amorphous indium gallium oxide with an atomic In:Ga ratio of 1:2, O atom (bonded to 3 Ga; 3.95 Å from the defect) at interstitial H (charge -1; as H on metal; nearest metals Ga at 1.6 Å, In at 2.5 Å, Ga at 2.7 Å, Ga at 2.8 Å and In at 3.5 Å) by r2SCAN (remark: not checked against measurements; a learned potential made the glass; usually not the lowest form at this charge; includes a lasting rearrangement of the glass; without the cell's charged background, about 0.2 eV higher per unit of positive charge; with the core hole its sign may differ) => initial-state O 1s core-level binding energy shift relative to the O average in the defect-free film 0.29 eV, initial-state O 1s core-level shift (CLS) from the same atom's binding energy in the pristine structure 0.04 eV
amorphous indium gallium oxide with an atomic In:Ga ratio of 2:1, O atom (bonded to 3 In and 1 Ga; 2.69 Å from the defect) at an O vacancy holding one H (charge -1; as H on metal; the missing O was bonded to 2 In and 2 Ga; nearest metals In at 1.9 Å, Ga at 2.1 Å, In at 2.2 Å, Ga at 2.3 Å and Ga at 3.4 Å) by r2SCAN (remark: not checked against measurements; a learned potential made the glass; it may ionize in a larger cell; metals trap two of the electrons, and in HSE06 such forms are almost never as stable as charge +1; includes a lasting rearrangement of the glass; without the cell's charged background, about 0.2 eV higher per unit of positive charge; with the core hole its sign may differ) => initial-state O 1s core-level binding energy shift relative to the O average in the defect-free film 0.33 eV, initial-state O 1s core-level shift (CLS) from the same atom's binding energy in the pristine structure 0.20 eV
a-InGaZnO (In:Ga:Zn = 2:3:1), O atom (bonded to 1 Ga and 3 Zn; 3.75 Å from the defect) at an O vacancy (charge 0; the missing O was bonded to 3 In; nearest metals In at 1.8 Å, In at 2.0 Å, In at 2.5 Å, Zn at 3.4 Å and Ga at 3.5 Å) by r2SCAN (remark: not checked against measurements; a learned potential made the glass; with the core hole its sign may differ) => initial-state O 1s core-level binding energy shift relative to the O average in the defect-free film 0.52 eV, initial-state O 1s core-level shift (CLS) from the same atom's binding energy in the pristine structure 0.08 eV
amorphous indium gallium oxide with an atomic In:Ga ratio of 1:5, O atom (bonded to 3 In and 1 Ga; 3.07 Å from the defect) at interstitial H (charge -1; as H on metal; nearest metals Ga at 1.5 Å, Ga at 2.7 Å, Ga at 2.9 Å, In at 3.2 Å and Ga at 3.3 Å) by r2SCAN (remark: not checked against measurements; a learned potential made the glass; usually not the lowest form at this charge; includes a lasting rearrangement of the glass; without the cell's charged background, about 0.2 eV higher per unit of positive charge; with the core hole its sign may differ) => initial-state O 1s core-level binding energy shift relative to the O average in the defect-free film -0.05 eV, initial-state O 1s core-level shift (CLS) from the same atom's binding energy in the pristine structure -0.08 eV
amorphous In-Ga-Zn oxide (In:Ga:Zn = 2:1:1), O atom (bonded to 3 In and 1 Zn; to 2 In and 1 Zn without the defect; 3.20 Å from the defect) at an O vacancy with one H 2.6 Å away (charge -1; as H on metal; the missing O was bonded to 1 In, 1 Ga and 2 Zn; the metals nearest to the vacant site are Ga at 1.6 Å, In at 1.7 Å, Zn at 2.2 Å, Zn at 2.3 Å and Zn at 3.6 Å) by r2SCAN (remark: not checked against measurements; a learned potential made the glass; metals trap two of the electrons, and in HSE06 such forms are almost never as stable as charge +1; without the cell's charged background, about 0.2 eV higher per unit of positive charge; with the core hole its sign may differ) => initial-state O 1s core-level binding energy shift relative to the O average in the defect-free film -0.26 eV, initial-state O 1s core-level shift (CLS) from the same atom's binding energy in the pristine structure 0.10 eV
a-InGaZnO (In:Ga:Zn = 1:4:1), O atom (bonded to 2 Ga and 1 Zn; 3.15 Å from the defect) at an O vacancy with one H 2.5 Å away (charge +1; as H on metal; the missing O was bonded to 3 Ga; the metals nearest to the vacant site are Ga at 1.8 Å, Ga at 2.2 Å, Ga at 2.3 Å, Zn at 2.8 Å and Ga at 3.1 Å) by r2SCAN (remark: not checked against measurements; a learned potential made the glass; without the cell's charged background, about 0.2 eV higher per unit of positive charge; with the core hole its sign may differ) => initial-state O 1s core-level binding energy shift relative to the O average in the defect-free film 0.06 eV, initial-state O 1s core-level shift (CLS) from the same atom's binding energy in the pristine structure -0.20 eV
amorphous indium zinc oxide with an atomic In:Zn ratio of 1:2, O atom (bonded to 4 Zn; 3.92 Å from the defect) at an O vacancy (charge +2; the missing O was bonded to 1 In and 3 Zn; nearest metals Zn at 1.9 Å, Zn at 2.3 Å, In at 2.3 Å, Zn at 2.6 Å and Zn at 2.9 Å) by r2SCAN (remark: not checked against measurements; a learned potential made the glass; without the cell's charged background, about 0.2 eV higher per unit of positive charge; with the core hole its sign may differ) => initial-state O 1s core-level binding energy shift relative to the O average in the defect-free film 0.09 eV, initial-state O 1s core-level shift (CLS) from the same atom's binding energy in the pristine structure -0.01 eV
amorphous gallium zinc oxide with an atomic Ga:Zn ratio of 1:2, O atom (bonded to 1 Ga and 3 Zn; 3.67 Å from the defect) at interstitial H (charge -1; as a hydroxyl; nearest metals Zn at 2.4 Å, Zn at 2.5 Å, Zn at 2.6 Å, Zn at 2.6 Å and Ga at 3.2 Å) by r2SCAN (remark: not checked against measurements; a learned potential made the glass; metals trap two of the electrons, and in HSE06 such forms are almost never as stable as charge +1; includes a lasting rearrangement of the glass; without the cell's charged background, about 0.2 eV higher per unit of positive charge; with the core hole its sign may differ) => initial-state O 1s core-level binding energy shift relative to the O average in the defect-free film 0.44 eV, initial-state O 1s core-level shift (CLS) from the same atom's binding energy in the pristine structure -0.22 eV
a-InGaZnO (In:Ga:Zn = 5:1:3), O atom (bonded to 1 In, 1 Ga and 1 Zn; 2.80 Å from the defect) at interstitial H (charge -1; as H on metal; nearest metals In at 1.8 Å, In at 1.9 Å, Zn at 2.8 Å, Ga at 2.9 Å and Zn at 3.2 Å) by r2SCAN (remark: not checked against measurements; a learned potential made the glass; usually not the lowest form at this charge; without the cell's charged background, about 0.2 eV higher per unit of positive charge; with the core hole its sign may differ) => initial-state O 1s core-level binding energy shift relative to the O average in the defect-free film -0.53 eV, initial-state O 1s core-level shift (CLS) from the same atom's binding energy in the pristine structure 0.15 eV
a-InGaZnO (In:Ga:Zn = 1:2:1), O atom (bonded to 2 In, 1 Ga and 1 Zn; 2.87 Å from the defect) at interstitial H (charge +1; as a hydroxyl; nearest metals Ga at 2.3 Å, Ga at 2.6 Å, In at 2.7 Å, Ga at 2.8 Å and In at 3.0 Å) by r2SCAN (remark: not checked against measurements; a learned potential made the glass; without the cell's charged background, about 0.2 eV higher per unit of positive charge; with the core hole its sign may differ) => initial-state O 1s core-level binding energy shift relative to the O average in the defect-free film 0.01 eV, initial-state O 1s core-level shift (CLS) from the same atom's binding energy in the pristine structure 0.19 eV
a-InGaZnO (In:Ga:Zn = 1:3:2), O atom (bonded to 2 Ga and 1 Zn; 3.83 Å from the defect) at an O vacancy (charge 0; the missing O was bonded to 2 Ga and 1 Zn; nearest metals Ga at 1.5 Å, Ga at 1.6 Å, Zn at 1.9 Å, Ga at 3.5 Å and Zn at 3.5 Å) by r2SCAN (remark: not checked against measurements; a learned potential made the glass; with the core hole its sign may differ) => initial-state O 1s core-level binding energy shift relative to the O average in the defect-free film 0.02 eV, initial-state O 1s core-level shift (CLS) from the same atom's binding energy in the pristine structure 0.00 eV
amorphous Ga-Zn oxide (Ga:Zn = 1:1), O atom (of a hydroxyl; neighbours Ga at 1.87 Å (which has 4 O), Zn at 2.10 Å (4 O); H at 0.961 Å; 0.96 Å from the defect) at interstitial H (charge -1; as a hydroxyl; nearest metals Ga at 2.4 Å, Ga at 2.6 Å, Zn at 2.7 Å, Ga at 2.8 Å and Ga at 2.8 Å) by r2SCAN (remark: not checked against measurements; a learned potential made the glass; metals trap two of the electrons; without the cell's charged background, about 0.2 eV higher per unit of positive charge; with the core hole its sign may differ) => initial-state O 1s core-level binding energy shift relative to the O average in the defect-free film 0.89 eV, initial-state O 1s core-level shift (CLS) from the same atom's binding energy in the pristine structure 1.35 eV
amorphous gallium zinc oxide with an atomic Ga:Zn ratio of 2:1, O atom (bonded to 2 Ga and 1 Zn; 3.06 Å from the defect) at interstitial H (charge +1; as a hydroxyl; nearest metals Ga at 2.3 Å, Zn at 2.6 Å, Zn at 2.6 Å, Ga at 3.0 Å and Zn at 3.3 Å) by r2SCAN (remark: not checked against measurements; a learned potential made the glass; without the cell's charged background, about 0.2 eV higher per unit of positive charge; with the core hole its sign may differ) => initial-state O 1s core-level binding energy shift relative to the O average in the defect-free film -0.33 eV, initial-state O 1s core-level shift (CLS) from the same atom's binding energy in the pristine structure -0.06 eV
amorphous indium gallium oxide with an atomic In:Ga ratio of 3:1, O atom (bonded to 2 In and 1 Ga; 3.67 Å from the defect) at an O vacancy holding one H (charge -1; as H on metal; the missing O was bonded to 3 In and 1 Ga; nearest metals In at 1.9 Å, In at 2.0 Å, Ga at 2.1 Å, In at 2.7 Å and Ga at 3.7 Å) by r2SCAN (remark: not checked against measurements; a learned potential made the glass; it may ionize in a larger cell; metals trap two of the electrons, and in HSE06 such forms are almost never as stable as charge +1; without the cell's charged background, about 0.2 eV higher per unit of positive charge; with the core hole its sign may differ) => initial-state O 1s core-level binding energy shift relative to the O average in the defect-free film -0.51 eV, initial-state O 1s core-level shift (CLS) from the same atom's binding energy in the pristine structure -0.02 eV
amorphous gallium zinc oxide with an atomic Ga:Zn ratio of 5:1, O atom (bonded to 3 Ga; 2.52 Å from the defect) at interstitial H (charge -1; as H on metal; nearest metals Ga at 1.7 Å, Ga at 1.8 Å, Ga at 2.8 Å, Ga at 3.0 Å and Ga at 3.6 Å) by r2SCAN (remark: not checked against measurements; a learned potential made the glass; usually not the lowest form at this charge; includes a lasting rearrangement of the glass; without the cell's charged background, about 0.2 eV higher per unit of positive charge; with the core hole its sign may differ) => initial-state O 1s core-level binding energy shift relative to the O average in the defect-free film 0.25 eV, initial-state O 1s core-level shift (CLS) from the same atom's binding energy in the pristine structure 0.14 eV
a-InGaZnO (In:Ga:Zn = 3:1:1), O atom (bonded to 4 In; 2.65 Å from the defect) at an O vacancy (charge 0; the missing O was bonded to 2 In and 2 Zn; nearest metals Zn at 1.5 Å, In at 1.9 Å, In at 2.3 Å, Zn at 2.3 Å and Zn at 3.5 Å) by r2SCAN (remark: not checked against measurements; a learned potential made the glass; it may ionize in a larger cell; with the core hole its sign may differ) => initial-state O 1s core-level binding energy shift relative to the O average in the defect-free film 0.30 eV, initial-state O 1s core-level shift (CLS) from the same atom's binding energy in the pristine structure 0.19 eV
amorphous indium zinc oxide with an atomic In:Zn ratio of 1:3, O atom (bonded to 4 Zn; 3.06 Å from the defect) at interstitial H (charge -1; as H on metal; nearest metals Zn at 1.6 Å, Zn at 1.7 Å, Zn at 2.7 Å, In at 2.9 Å and Zn at 3.2 Å) by r2SCAN (remark: not checked against measurements; a learned potential made the glass; usually not the lowest form at this charge; includes a lasting rearrangement of the glass; without the cell's charged background, about 0.2 eV higher per unit of positive charge; with the core hole its sign may differ) => initial-state O 1s core-level binding energy shift relative to the O average in the defect-free film -0.04 eV, initial-state O 1s core-level shift (CLS) from the same atom's binding energy in the pristine structure -0.15 eV
amorphous In-Ga-Zn oxide (In:Ga:Zn = 1:3:6), O atom (bonded to 1 In, 1 Ga and 1 Zn; 2.95 Å from the defect) at an O vacancy (charge 0; the missing O was bonded to 1 Ga and 3 Zn; nearest metals Zn at 1.5 Å, Ga at 1.6 Å, Zn at 2.0 Å, Zn at 2.7 Å and Zn at 3.5 Å) by r2SCAN (remark: not checked against measurements; a learned potential made the glass; with the core hole its sign may differ) => initial-state O 1s core-level binding energy shift relative to the O average in the defect-free film -0.48 eV, initial-state O 1s core-level shift (CLS) from the same atom's binding energy in the pristine structure -0.16 eV
a-InGaZnO (In:Ga:Zn = 2:1:3), O atom (bonded to 1 In and 3 Zn; 3.40 Å from the defect) at interstitial H (charge -1; as H on metal; nearest metals Zn at 1.7 Å, Ga at 1.8 Å, In at 2.6 Å, Ga at 3.0 Å and Zn at 3.0 Å) by r2SCAN (remark: not checked against measurements; a learned potential made the glass; usually not the lowest form at this charge; without the cell's charged background, about 0.2 eV higher per unit of positive charge; with the core hole its sign may differ) => initial-state O 1s core-level binding energy shift relative to the O average in the defect-free film 0.00 eV, initial-state O 1s core-level shift (CLS) from the same atom's binding energy in the pristine structure -0.06 eV
a-InGaZnO (In:Ga:Zn = 3:2:1), O atom (bonded to 2 In and 1 Ga; 3.34 Å from the defect) at interstitial H (charge -1; as H on metal; nearest metals Zn at 1.7 Å, In at 2.0 Å, Ga at 3.0 Å, In at 3.3 Å and Zn at 3.4 Å) by r2SCAN (remark: not checked against measurements; a learned potential made the glass; usually not the lowest form at this charge; includes a lasting rearrangement of the glass; without the cell's charged background, about 0.2 eV higher per unit of positive charge; with the core hole its sign may differ) => initial-state O 1s core-level binding energy shift relative to the O average in the defect-free film 0.24 eV, initial-state O 1s core-level shift (CLS) from the same atom's binding energy in the pristine structure 0.11 eV
amorphous-phase In2O3, O atom (bonded to 3 In; 2.78 Å from the defect) at interstitial H (charge +1; as a hydroxyl; nearest metals In at 2.5 Å, In at 2.6 Å, In at 2.7 Å, In at 2.8 Å and In at 2.9 Å) by r2SCAN (remark: not checked against measurements; a learned potential made the glass; without the cell's charged background, about 0.2 eV higher per unit of positive charge; with the core hole its sign may differ) => initial-state O 1s core-level binding energy shift relative to the O average in the defect-free film -0.56 eV, initial-state O 1s core-level shift (CLS) from the same atom's binding energy in the pristine structure 0.03 eV
amorphous indium zinc oxide with an atomic In:Zn ratio of 5:1, O atom (bonded to 3 In and 1 Zn; 3.06 Å from the defect) at an O vacancy (charge 0; the missing O was bonded to 2 In and 1 Zn; nearest metals In at 1.2 Å, In at 2.1 Å, Zn at 2.2 Å, Zn at 3.1 Å and In at 3.4 Å) by r2SCAN (remark: not checked against measurements; a learned potential made the glass; with the core hole its sign may differ) => initial-state O 1s core-level binding energy shift relative to the O average in the defect-free film 0.50 eV, initial-state O 1s core-level shift (CLS) from the same atom's binding energy in the pristine structure 0.15 eV
a-InGaZnO (In:Ga:Zn = 1:1:2), O atom (bonded to 2 Ga and 1 Zn; 3.19 Å from the defect) at an O vacancy holding one H (charge +1; as H on metal; the missing O was bonded to 2 Ga and 1 Zn; nearest metals Ga at 1.7 Å, Zn at 2.1 Å, Ga at 2.4 Å, Zn at 3.5 Å and Zn at 3.6 Å) by r2SCAN (remark: not checked against measurements; a learned potential made the glass; without the cell's charged background, about 0.2 eV higher per unit of positive charge; with the core hole its sign may differ) => initial-state O 1s core-level binding energy shift relative to the O average in the defect-free film 0.65 eV, initial-state O 1s core-level shift (CLS) from the same atom's binding energy in the pristine structure 0.12 eV
a-InGaZnO4 (low density, 5.24 g/cc), O atom (bonded to 4 In; to 2 In and 1 Ga without the defect; 2.11 Å from the defect) at an O vacancy with one H 3.9 Å away (charge -1; as H on metal; the missing O was bonded to 2 In and 1 Ga; the metals nearest to the vacant site are In at 1.6 Å, In at 2.0 Å, In at 2.9 Å, In at 3.5 Å and Ga at 3.5 Å) by r2SCAN (remark: not checked against measurements; a learned potential made the glass; metals trap two of the electrons, and in HSE06 such forms are almost never as stable as charge +1; without the cell's charged background, about 0.2 eV higher per unit of positive charge; with the core hole its sign may differ) => initial-state O 1s core-level binding energy shift relative to the O average in the defect-free film -0.08 eV, initial-state O 1s core-level shift (CLS) from the same atom's binding energy in the pristine structure -0.15 eV
a-InGaZnO (In:Ga:Zn = 3:1:2), O atom (bonded to 3 In and 1 Zn; 2.69 Å from the defect) at interstitial H (charge -1; as a hydroxyl; nearest metals Ga at 2.3 Å, Zn at 2.6 Å, In at 2.7 Å, Ga at 2.8 Å and In at 2.8 Å) by r2SCAN (remark: not checked against measurements; a learned potential made the glass; it may ionize in a larger cell; metals trap two of the electrons, and in HSE06 such forms are almost never as stable as charge +1; without the cell's charged background, about 0.2 eV higher per unit of positive charge; with the core hole its sign may differ) => initial-state O 1s core-level binding energy shift relative to the O average in the defect-free film 0.20 eV, initial-state O 1s core-level shift (CLS) from the same atom's binding energy in the pristine structure -0.01 eV
amorphous-phase Ga2O3, O atom (bonded to 3 Ga; 2.84 Å from the defect) at an O vacancy holding one H (charge -1; as H on metal; the missing O was bonded to 3 Ga; nearest metals Ga at 1.5 Å, Ga at 1.7 Å, Ga at 2.0 Å, Ga at 3.1 Å and Ga at 3.3 Å) by r2SCAN (remark: not checked against measurements; a learned potential made the glass; metals trap two of the electrons; without the cell's charged background, about 0.2 eV higher per unit of positive charge; with the core hole its sign may differ) => initial-state O 1s core-level binding energy shift relative to the O average in the defect-free film -0.26 eV, initial-state O 1s core-level shift (CLS) from the same atom's binding energy in the pristine structure -0.28 eV
amorphous gallium zinc oxide with an atomic Ga:Zn ratio of 1:5, O atom (bonded to 1 Ga and 2 Zn; to 1 Ga and 3 Zn without the defect; 2.70 Å from the defect) at an O vacancy holding two H (charge 0; as two H on metals; the missing O was bonded to 2 Ga and 1 Zn; nearest metals Ga at 1.8 Å, Zn at 2.0 Å, Ga at 2.8 Å, Zn at 3.2 Å and Zn at 3.3 Å) by r2SCAN (remark: not checked against measurements; a learned potential made the glass; includes a lasting rearrangement of the glass; with the core hole its sign may differ) => initial-state O 1s core-level binding energy shift relative to the O average in the defect-free film 0.12 eV, initial-state O 1s core-level shift (CLS) from the same atom's binding energy in the pristine structure -0.28 eV
a-InGaZnO (In:Ga:Zn = 10:1:1), O atom (bonded to 3 In; 1.71 Å from the defect) at interstitial H (charge -1; as a hydroxyl; nearest metals Ga at 2.5 Å, In at 2.7 Å, In at 2.9 Å, In at 2.9 Å and In at 2.9 Å) by r2SCAN (remark: not checked against measurements; a learned potential made the glass; metals trap two of the electrons, and in HSE06 such forms are almost never as stable as charge +1; without the cell's charged background, about 0.2 eV higher per unit of positive charge; with the core hole its sign may differ) => initial-state O 1s core-level binding energy shift relative to the O average in the defect-free film -0.11 eV, initial-state O 1s core-level shift (CLS) from the same atom's binding energy in the pristine structure 0.34 eV
amorphous In-Ga oxide (In:Ga = 1:1), O atom (bonded to 2 In and 1 Ga; 3.83 Å from the defect) at interstitial H (charge -1; as H on metal; nearest metals Ga at 1.8 Å, In at 1.9 Å, In at 3.0 Å, In at 3.6 Å and In at 3.7 Å) by r2SCAN (remark: not checked against measurements; a learned potential made the glass; usually not the lowest form at this charge; includes a lasting rearrangement of the glass; without the cell's charged background, about 0.2 eV higher per unit of positive charge; with the core hole its sign may differ) => initial-state O 1s core-level binding energy shift relative to the O average in the defect-free film -0.16 eV, initial-state O 1s core-level shift (CLS) from the same atom's binding energy in the pristine structure -0.12 eV
amorphous In-Ga-Zn oxide (In:Ga:Zn = 5:1:6), O atom (bonded to 1 In and 3 Zn; 3.70 Å from the defect) at interstitial H (charge -1; as H on metal; nearest metals Zn at 1.7 Å, Zn at 1.8 Å, Zn at 2.9 Å, Zn at 2.9 Å and In at 3.1 Å) by r2SCAN (remark: not checked against measurements; a learned potential made the glass; usually not the lowest form at this charge; without the cell's charged background, about 0.2 eV higher per unit of positive charge; with the core hole its sign may differ) => initial-state O 1s core-level binding energy shift relative to the O average in the defect-free film -0.27 eV, initial-state O 1s core-level shift (CLS) from the same atom's binding energy in the pristine structure -0.08 eV